{"formula": "LuTa3O9", "sg": "No. 11", "xc": "r2SCAN+rVV10", "total magnetic moment per atom [μ_B/atom]": 0.00}
{"formula": "Ca2GaPbN", "sg": "P21/m", "xc": "r2SCAN", "total magnetic moment per atom [μ_B/atom]": 0.00}
{"formula": "SrTaO2N", "sg": "P4/mmm", "xc": "r2SCAN+rVV10", "total magnetic moment per atom [μ_B/atom]": 0.00}
{"formula": "Y3U2O10", "sg": "C2/m", "xc": "r2SCAN", "remark": "the magnetic order is undecided", "total magnetic moment per atom [μ_B/atom]": 0.07}
{"formula": "Ti2GaO", "sg": "No. 194", "xc": "PBEsol", "total magnetic moment per atom [μ_B/atom]": 0.00}
{"formula": "ZrTaN3", "sg": "Pnma", "xc": "r2SCAN", "total magnetic moment per atom [μ_B/atom]": 0.00}
{"formula": "VFe14Al", "sg": "No. 65", "xc": "r2SCAN", "total magnetic moment per atom [μ_B/atom]": 2.10}
{"formula": "ZrTi3As2", "sg": "No. 107", "xc": "r2SCAN", "total magnetic moment per atom [μ_B/atom]": 0.00}
{"formula": "vulcanite CuTe", "sg": "Pmmn", "xc": "r2SCAN+rVV10", "total magnetic moment per atom [μ_B/atom]": 0.00}
{"formula": "MgV2O5", "sg": "Cmcm", "xc": "HSE06", "total magnetic moment per atom [μ_B/atom]": 0.00}
{"formula": "Ru3Si", "sg": "P4/mmm", "xc": "r2SCAN", "total magnetic moment per atom [μ_B/atom]": 0.00}
{"formula": "PrNi2Bi2", "sg": "No. 129", "xc": "r2SCAN+rVV10", "remark": "4f moments left out", "total magnetic moment per atom [μ_B/atom]": 0.00}
{"formula": "In2O3 (diindium trioxide)", "sg": "No. 60", "xc": "r2SCAN", "total magnetic moment per atom [μ_B/atom]": 0.00}
{"formula": "Ba2Sr6Ni", "sg": "No. 225", "xc": "r2SCAN", "total magnetic moment per atom [μ_B/atom]": 0.05}
{"formula": "La2Zn2O5", "sg": "Cc", "xc": "r2SCAN", "total magnetic moment per atom [μ_B/atom]": 0.00}
{"formula": "LiTaTeO6", "sg": "No. 146", "xc": "HSE06", "total magnetic moment per atom [μ_B/atom]": 0.00}